LAK on r²SCAN geometries gives an O atom (bonded to 1 In and 2 Ga; 3.02 Å from the defect) at interstitial H (charge -1; as a hydroxyl; nearest metals Ga at 2.4 Å, Zn at 2.6 Å, In at 3.0 Å, Ga at 3.1 Å and Ga at 3.5 Å) in amorphous indium gallium zinc oxide with an atomic ratio of In:Ga:Zn = 1:2:1 (remark: such values missed their lab check; a learned potential made the glass; it may ionize in a larger cell; metals trap two of the electrons, and in HSE06 such forms are almost never as stable as charge +1) a NQCC C_Q for ¹⁷O of 3.97 MHz. r²SCAN gives the In–In complex (InHf–InHf) in monoclinic hafnia (charge 0, atom: In with 7 O at 2.09 to 2.42 Å, part of the defect) a QTAIM atomic charge of In in the ground state of 2.00 e. r²SCAN+rVV10 gives the band of the Al-N stretch of NH2 bonded to Al (mixed with the motion of the slab's own bonds; wag of NH2 bonded to Al; the lower in wavenumber of 2 such; 11 modes per cell) on (0001) surface of AlN with three quarters of the outermost aluminum atoms bonded to NH2 and the remainder to NH3 (1.0 nm² surface cell) (remark: the slab has an unscreened polarization field) a participation of the named motion in the band of 60 %. r²SCAN ΔSCF on r²SCAN+rVV10 geometries predicts that an F atom (in F4S; bonded to S, and to La of the surface; F-S 1.85 Å, F-surface La 2.73 Å) of reacted SF6 (split into F4S (on La) and 2 × F (on La)) on clean hexagonal La2O3(0001) (adsorption density 0.83 nm⁻²) (remark: not checked against measurements; other products may be lower; a little less sure, as it converged slowly) has a F 1s core-level shift (CLS) from the line of F bound to S in gas-phase SF6 of -5.07 eV and a final-state relaxation contribution to the F 1s chemical shift from fluorine bonded to sulfur in the free SF6 molecule of -2.51 eV. r²SCAN on HSE06 geometries gives the Mg–Al complex (MgGa–AlGa) in wurtzite gallium(III) nitride (space group P63mc) (charge 0, spin 1/2, about C1 symmetry, nucleus: N with 3 Ga at 1.90 to 1.91 Å and 1 Mg at 2.05 Å, with the most spin) (remark: may not be the lowest state of this charge; not fully relaxed; the cell is far too small for this state) a ¹⁴N NQCC of -1.55 MHz and a Voronoi atomic spin population ρ of 0.047 electrons. r²SCAN predicts that C on Al's site in InAl3As4 (space group P-43m) (an ordered alloy) has a Bader charge of the C atom in charge state +1 of -0.80 e, a Bader charge of the C atom in charge state 0 of -0.67 e, a Bader charge of the C atom in charge state -1 of -0.55 e and a Bader charge of the C atom in charge state -2 of -1.15 e. ωB97M-V/SMD//B3LYP-D4 predicts that the first intermediate in the aqueous cleavage of the Si-Ge bond of SiH(OH)2-GeH3 (a cluster model of SiGe) by OH⁻ with N(CH3)4⁺ (3 further explicit waters, etchant at 1 mol/L, its parts already together, associative path; at this point: adduct) has a WBI of the Si–Ge bond to the leaving group of 0.62, a partial charge on the central Si from IAO population analysis of 1.42 e and a charge of the departing Ge atom in the intrinsic atomic orbital basis of -0.10 e. transition-state theory on ωB97M-V//PBE0-D3(BJ) with Lindemann falloff gives the gas-phase reaction Al(N(CH3)2)2(CH3) → AlH(N(CH3)2)(CH3) + CH3NCH2 (remark: this method missed its lab check on main-group rates) a base-10 logarithm of the reaction rate constant in s⁻¹ at 300 °C in N2 at 100 Pa of -2.9. GGA-PBEsol gives (Sr, W):Hf0.5Zr0.5O2, antipolar orthorhombic Pbca, Sr/(all cations) = 6.25%, W/(all cations) = 6.25% (no applied stress, one SQS realization with cell contents Hf14Zr14Sr2W2O64) (remark: not checked against measurements) a relative energy with respect to the ferroelectric Pca2_1 phase of -12.2 meV per formula unit. r²SCAN predicts that S trapped at a vacancy of Nb in NbAl3 (space group I4/mmm) (S next to 8 Al) (remark: rough, from a coarse k-mesh) has a V_rel of 6.4 Å³. r²SCAN+rVV10 gives a free-standing (010) film of 6 cation layers cut from polar orthorhombic (Pca21) ZrO2 (polar axis c, 2×1 cell, bare, doped with 2 Y for Zr and 1 O vacancy per 54 Å² cell, dopants in the outermost cation layer) (remark: not checked against measurements) a dopant solution energy (bixbyite Y2O3 consumed, monoclinic ZrO2 formed) of -0.073 eV per Y and a change in vacuum-level discontinuity on dopant incorporation (surface near the dopants minus remote surface) of -1.52 eV. PBE0-D4//rev-vdW-DF2 gives gaseous InC6H16NO in the saturated vapor over solid In2(dmae)2(Me)4 (molecular crystal, space group Pna21) (remark: the same calculation in rev-vdW-DF2 missed its lab check on differences between like compounds; melting and decomposition are ignored; this method overstates metal-organics' vapor pressures, on average over tenfold) a vapour-phase mole fraction at the temperature where the vapour pressure reaches 1 Torr of 1.3e-05. r²SCAN predicts that α-Ga2O3 (R-3c) with W on 6.25% of the Ga sites (2.6×10²¹ cm⁻³) (periodic array of neutral dopants, at the undoped r2SCAN lattice, no spin-orbit coupling) (remark: not checked against measurements) has a W d-band center (minority spin, in the conduction band) relative to the valence band maximum of 6.23 eV, an E − EV at the bottom of the minority-spin W d conduction-band level of 5.93 eV, a highest energy of the minority-spin W d-like states in the conduction band above the top of the valence band of 6.55 eV, a minority-spin W d-level occupancy in the CB of 0.0 % and an on-site W contribution to the minority-channel W d state in the conduction band of 67 %. r²SCAN predicts that an O atom (bonded to 3 In and 1 Ga; 2.74 Å from the defect) at an O vacancy (charge 0; the missing O was bonded to 3 In and 1 Ga; nearest metals In at 2.0 Å, In at 2.1 Å, In at 2.1 Å, Ga at 2.3 Å and Ga at 4.0 Å) in amorphous indium gallium oxide with an atomic In:Ga ratio of 2:1 (remark: such values missed their lab check; a learned potential made the glass; it may ionize in a larger cell) has a NQCC C_Q for ¹⁷O of 2.74 MHz and an asymmetry parameter η of the electric field gradient tensor of 0.81. ωB97M-V/SMD//B3LYP-D4 gives the aqueous Al–Sb oxidation reaction between H2O2 and the Al(OH)2(H2O)–SbH2 molecular cluster model of AlSb (multistep oxidation in 1 M etchant with 3 extra explicit solvent waters) (remark: this method missed its lab check; includes the metal's uptake of water; the metal may hold too few waters) an electronic energy of TS2 (H transfer) relative to the separated reactants of -27.7 kJ mol⁻¹ and an electronic energy of the third transition state relative to the separated reactants (Sb-O forms, Al-Sb breaks, O-O breaks and H transfer) of -28.4 kJ/mol. r²SCAN predicts that an O atom (bonded to 2 In and 1 Zn; to 3 In and 1 Zn without the defect; 2.99 Å from the defect) at interstitial H (charge +1; as a hydroxyl; nearest metals Zn at 2.4 Å, In at 2.6 Å, Zn at 2.8 Å, In at 2.9 Å and In at 2.9 Å) in amorphous indium zinc oxide with an atomic In:Zn ratio of 2:1 (remark: such values missed their lab check; a learned potential made the glass) has a NQCC C_Q for ¹⁷O of 3.46 MHz and an asymmetry parameter η of the electric field gradient tensor of 0.43. r²SCAN ΔSCF on HSE06 geometries gives a Si atom (bonded to 1 F at 1.58 Å, 2 O at 1.64 to 1.66 Å and 1 N at 1.76 Å; bonded to the added F; 2.4 Å into the amorphous Si4O5N2 from the interface) at an O vacancy with added F (charge -1; 2.1 Å into the amorphous Si4O5N2 from the interface) in a stack of Si4O5N2 on Si(001) (remark: atoms' shifts narrowly missed their lab check; one small model of the interface; the frozen core made Si's shifts 12% too large in test molecules) a XPS binding-energy shift of Si 2p from the same atom's defect-free value of -0.11 eV. GGA-PBEsol predicts that W_2 cluster on Si(100)-(2×1) with Cl on both dimer atoms, one apiece (lowest-energy configuration found, surface reaction allowed) (remark: the same calculation in r2SCAN+rVV10 missed its lab check; it reacts with the surface, and a lower structure may well be missing) has an E_form per atom (vs. bulk metal) of 2.34 eV and an average energy per atom needed to remove all atoms of the cluster from the surface to vacuum as free atoms of 6.81 eV. RPBE on r²SCAN geometries predicts that Ti-site K in amorphous Ti42C17N41 (averaged over sites) (remark: not checked against measurements; a learned potential made the glass; some hops differ from the host atom's; only 1 site gave a value; sites were chosen for an easy hop of the host's atom) has a binding energy with an adjacent titanium vacancy, positive when binding is favorable of 1.03 eV. r²SCAN ΔSCF on r²SCAN+rVV10 geometries gives a surface Ti atom (bonded to 6 O; 1.4 Å below the adsorbate-free surface's top heavy atom; one of 2 alike) beside intact adsorbed HfF4 on hydroxylated anatase TiO2(001) slab with 4.7 terminally bound OH per nm² of surface (adsorption density 0.78 nm⁻²) (remark: its lab check passed, but had no case like this; the real surface's full reconstruction is left out; less sure for a transition metal in a compound) a ΔEB(Ti 2p3/2) relative to the substrate line of -0.08 eV, an initial-state term of ΔEB(Ti 2p3/2) relative to the substrate line of -0.36 eV and a final-state (screening) contribution to the Ti 2p3/2 binding energy shift from the substrate line of 0.28 eV. rev-vdW-DF2 with HSE06 band edges gives Mo on the Al site (MoAl) in AlGa7As8 (space group F-43m) (ordered alloy, elemental reference states for all atomic chemical potentials) (remark: not checked against measurements) an energy of defect formation with the Fermi level at the gap centre of 3.21 eV and a thermodynamically stable charge state at EF = E_VBM + Eg/2 of 1 e. HISS gives the O–vacancy complex (O_i–Va_Si) in 4H-silicon carbide (space group P63mc) (Si(h) site, total magnetization 0 μ_B (q = 0) and 1 μ_B (q = -1)) (remark: the same atoms are lower as another defect; the spin is unsure; may be a broken-symmetry spin state; other motions may carry the capture; such barriers missed their lab check, and real ones can be far lower) a Marcus barrier height for electron trapping at the defect with charge 0 of 0.17 eV. r²SCAN gives Ni on the C site (NiC) in zirconium monocarbide (ZrC) (space group Fm-3m) a QTAIM atomic charge q(Ni) of -1.21 e, a local magnetic moment on Ni of 0 μ_B, a V_rel of 8.7 Å³ and a minimum Ni-Zr distance of 2.49 Å. GGA-PBEsol predicts that the band of the rock of CH3 bonded to N (mixed with the antisymmetric N-C stretch of CH3 bonded to N; the 2nd highest in wavenumber of 3 such; 8 modes per cell) at the reacting site after the step Zn-O-H* + Hf(NMe2)4 → Zn-O-Hf(NMe2)3* + HNMe2 (earlier: ZnMe2 binds at O-H and loses Me as CH4, then H2O replaces the grafted group's Me with OH, releasing CH4) on α-cristobalite SiO2(101) with a single-silanol density of 4.9 nm⁻² (1.6 nm² surface cell) (remark: not checked against measurements; the product may have lower forms) has an integrated IR absorption intensity per cell, polarised along the surface normal of 14 km/mol. rev-vdW-DF2//r²SCAN+rVV10 gives the etch reaction FeF3(s) + 3 CH4(g) → Fe(CH3)3(g) + 3 HF(g) of FeF3 in its bulk form (space group R-3c) (remark: only r2SCAN+rVV10 has a lab check's verdict) an overall reaction energy, normalized per atom removed of 6.34 eV. DD-PBE0 gives fluorine interstitial (F_i) in a-InGaZnO4 quenched at a rate of 270 K/ps (remark: a learned potential made the glass; not checked against measurements; a lower hop is often missed; one hop doesn't show how mobile it is) a standard deviation over sites of the lowest single-hop barrier for F migration, charge -1 of 0.55 eV. PBEsol on r²SCAN geometries predicts that the recoil ejection of W from the surface of H/W(110) at a coverage of 3.5 atoms/nm² (0 K, 0.85 nm² cell, W kicked outward along the normal, 10 W-W and 1 W-H bonds to the surface, 1.06 Å below the topmost atom) (remark: the same calculation in r2SCAN missed its lab check on differences between elements' cohesive energies; the free atom's calculated spin isn't the real one's) has an E_removal (neutral W to infinite separation, unrelaxed) of 11.37 eV. RPBE gives a single Mo adatom on two layers of pseudomorphic Ti on Ta(110) (remark: the same calculation in r2SCAN+rVV10 missed its lab check on metal adatoms; the added element's arrangement is assumed) an atomic adsorption energy with respect to the isolated atom (negative means binding) of -4.073 eV. HSE06 on r²SCAN geometries gives an In atom (bonded to 6 O at 2.07 to 2.55 Å) in amorphous In-Ga oxide (In:Ga = 1:5) (defect-free, quenched sample 5) (remark: such values missed their lab check, which had only other elements; a learned potential made the glass) a C_Q (e²qQ/h) of ¹¹⁵In of -268 MHz. r²SCAN with a full core hole gives an O atom (neighbours Ga at 1.87 Å (which has 5 O), In at 2.11 Å (6 O), In at 2.12 Å (6 O)) in amorphous indium gallium zinc oxide with an atomic ratio of In:Ga:Zn = 3:2:1 (melt-quench model no. 7, without defects, 1 eV smearing, energy calibration from the experimental ZnO peak position) (remark: not checked against measurements; a learned potential made the glass) an O K-edge XAS peak cross-section (1st of 2 peaks) of 1.22 Mb and an O K-edge XANES peak height (absolute cross section, 2nd of 2 peaks) of 1.04 Mb. HSE06 on r²SCAN geometries predicts that a Ga atom (bonded to 4 O at 1.81 to 1.89 Å) in amorphous indium gallium oxide with an atomic In:Ga ratio of 1:2 (quenched structure 7, no defects) (remark: such values missed their lab check; a learned potential made the glass) has a C_Q(⁷¹Ga) of 20.9 MHz. r²SCAN+rVV10 predicts that a zero-bias junction of w-Al0.67Sc0.33N(0001) with Ta-terminated TaN(111) on both sides (8 cation planes thick, ordered alloy with zigzag chains of the rarer cation, rock-salt TaN strained to fit the film, abrupt single-domain model, polarized from bottom to top, with one N vacancy in the outermost layer at the bottom interface, one per 55 Å², neutral cell, planes counted from the interface that the polarization points away from) (remark: not checked against measurements; the electrode is strained by up to 5.4%; an electrode reconstructed) has a defect-induced Δ(E_band − EF) in cation plane 1 of -0.02 eV, a defect-induced Δ(E_band − EF) in cation plane 2 of 0.02 eV, a defect-induced Δ(E_band − EF) in cation plane 3 of 0.09 eV, a defect-induced Δ(E_band − EF) in cation plane 4 of 0.08 eV, a defect-induced Δ(E_band − EF) in cation plane 5 of 0.06 eV and a defect-induced Δ(E_band − EF) in cation plane 6 of 0.05 eV.